PBE run on rutile vanadium dioxide (P4₂/mnm) finished: DOS within ~0.4 eV of E_F = 0.731 states/eV per atom
rev-vdW-DF2 run on HfTiN2 (P4/nmm), (100) surface, 7.8 Å film finished: work function Φ = 3.8 eV
rev-vdW-DF2 run on CdMnCl₄ (C2/m) (remark: doubtful) finished: electron effective mass m* = 2.08 m_0
mBJ run on RuAl2 (I4/mmm), neutral Ru vacancy, 27-atom cell finished: computed energy gap between occupied and unoccupied states = 0.000 eV
PBEsol run on PbGe₂SeTe₂ (P3m1), neutral antisite Se on the Te sublattice (SeTe) (6-fold site), 24-atom supercell, referenced to the pure elements finished: defect formation enthalpy ΔH_f = -0.2 eV
r2SCAN+D3(BJ)-ATM run on calcium nitride chloride (Ca₂NCl) (R3̄m), (112̄0) surface, 9.0 Å thick film finished: surface formation energy = 1.2 J m⁻²
PET-OMat-S (machine-learned potential) run on CsCNS (Pnma), (100) surface, 11.9 Å thick film finished: surface formation energy = 0.1 J m⁻²
PBE+D3 run on In₄PAsSb₂ (Cm), Si dopant on a Sb site (SiSb) (site 2 of 2), 25% Si-doped, at a (001) biaxial strain of +3% (ordered structure's axes) finished: DOS within ~0.4 eV of E_F = 0.174 states/eV per atom
PBEsol run on silver (Ag), (0001) film, ≈10 Å thick, Ag → In substitution at the outermost Ag sites finished: computed band-gap energy = 0.0 eV
BLYP run on ordered Ge₀.₂₅Si₀.₇₅O₂ (C2) finished: hole effective mass (harmonic mean over directions) = 2.449 m_0
PBE+D3(BJ) run on ordered SnS₁.₅Se₀.₅ (Pmc2₁), sheet, layer number N = 1 (remark: doubtful) finished: ionisation energy = 6.4 eV
PBEsol run on Co₃PtSi₄ (R3), Zn dopant on a Co site (ZnCo), 1-in-12 replacement (remark: doubtful: the average over energy may be far from the value at the Fermi level itself, and can even change the other way) finished: DOS within ~0.4 eV of E_F = 0.383 states/eV per atom
PBE run on tistarite (titanium(III) oxide), (0001) surface, 4.6 Å thick film finished: work function Φ = 3.3 eV [expt.: Ti2O3 (R-3c): work function 3.9 eV (single crystal, (10-12) face, UHV cleaved)]
PBEsol run on Nb₂CrFe (P4/mmm), (110) surface, 6.5 Å thick film finished: DOS within ~0.2 eV of E_F = 0.966 states/eV per atom, spin polarization ratio near the Fermi energy = -36.33 %, max. atomic spin moment m_s = 1.425 μ_B
HSEsol run on MgFeF₄ (Cmmm), (100) surface, 13.3 Å thick film finished: max. atomic spin moment m_s = 3.446 μ_B
PBE run on Ni₂₃B₆ (Fm3̄m), neutral Ni vacancy (VNi) (next to 4 Ni), 29 atoms/cell finished: avg. 1NN radial relaxation around the defect (+ outward, − inward) = -0.128 Å, largest displacement of a host atom = 0.128 Å